Simulation summary

first transition state in the aqueous oxidation of the Ge-Te bond of GeH2(OH)-TeGeH3 (a cluster model of GeTe) by H2O2, 3 further explicit waters, etchant at 1 mol/L, multistep oxidation; at this point: Te-O forms, O-O breaks and H transfer by B3LYP-D4/C-PCM → Ge–Te_LG distance (LG: leaving group) 2.606 Å, imaginary frequency (absolute value) 476 cm⁻¹